Task: estimate the r²SCAN result for Ho1 Ni6 Pb1 Pt24 in Pm.
Answer: density 18.58 g/cm³, energy above competing phases 94 meV/atom and states at Fermi level 0.93 per eV per atom

Q: What does r2SCAN+rVV10 give for C5 Ca1 Mg2 Mn2 N10 in P-1?
A: The density is 2.87 g/cm³, the energy above competing phases is 14 meV/atom and the cohesive energy is 5.62 eV/atom.

Task: estimate the r2SCAN+U result for Mo2 O5 in Pmmn.
Answer: density 4.69 g/cm³

Q: What does r2SCAN+rVV10 give for Sr8Pd in Fm-3m?
A: The density is 2.98 g/cm³, the energy above competing phases is 3 meV/atom, the cohesive energy is 2.38 eV/atom and the states at Fermi level is 0.65 per eV per atom.